| Crystal | Case | Method | Remark | Nuclear quadrupole coupling constant C_Q of ⁷¹Ga [MHz] |
|---|---|---|---|---|
| InGaZnO4 (amorphous, low density, 5.53 g/cm³) | Ga atom (bonded to 4 O; to 5 O without the defect; 3.02 Å from the defect) at interstitial H (charge -1; as a hydroxyl; nearest metals In at 2.5 Å, In at 2.7 Å, Ga at 2.9 Å, In at 3.0 Å and Ga at 3.0 Å) | HSE06 on r2SCAN geometries | such values missed their lab check; a learned potential made the glass; it may ionize in a larger cell; metals trap two of the electrons, and in HSE06 such forms are almost never as stable as charge +1 | 17.6 |